{"compound": "RhPt2Zn", "space_group": "C2/m", "method": "HSE06", "cell volume per atom [A^3/atom]": 14.3}